DFT results

At the r2SCAN+rVV10 level, rhombohedral Ca3SnTe4 (R-3m, No. 166) shows a formation energy of -1.49 eV/atom.

At the r2SCAN level, triclinic Nd6TaO12 (P-1, No. 2) shows a formation energy of -3.50 eV/atom.

At the r2SCAN+rVV10 level, tetragonal AgGaSnS4 (I-4, No. 82) shows a formation energy of -0.54 eV/atom.

At the r2SCAN level, monoclinic Li4SrCa2Si2N6 (C2/m, No. 12) shows a formation energy of -1.14 eV/atom.